Computed values

cubic C (Fd-3m, no. 227), aluminum-tin pair (AlC–SnC), charge 0, spin 1/2, about Cs symmetry, nucleus: C with 4 C at 1.50 to 1.62 Å and 1 Al at 2.11 Å, 2.98 Å from the atom with the most spin, mean of 2 alike / HSE06 / isotropic ¹³C hyperfine coupling a -14.8 MHz / axial ¹³C hyperfine coupling b (A∥ = a + 2b) 1.16 MHz / net spin on the atom (in its Voronoi cell) 0.001 electrons / net s spin on the atom (in its PAW sphere) -0.002 electrons / net p spin on the atom (in its PAW sphere) -0.007 electrons
4H-SiC, nitrogen-sulfur pair (NC–SC), 4H polytype, charge 0, spin 1/2, on the hexagonal site of C and the quasi-cubic site of C, about Cs symmetry, nucleus: C with 4 Si at 1.88 to 1.89 Å, 3.56 Å from the atom with the most spin, mean of 2 alike / DD-PBE0 on HSE06 geometries (remark: probably depends on the cell's size) / isotropic ¹³C hyperfine coupling a 28.6 MHz / axial ¹³C hyperfine coupling b (A∥ = a + 2b) 0.26 MHz / net spin on the atom (in its Voronoi cell) 0.006 electrons